When the fourth intermediate in the aqueous cleavage of the Si-N bond of Si(NH2)3-NHSiH3 (a cluster model of silicon nitride) by water (helped by H3PO4) (3 further explicit waters, etchant at 1 mol/L, associative path; at this point: adduct) is calculated with B3LYP-D4/C-PCM, the angle between the newly formed bond and the leaving-group bond is 91 degrees.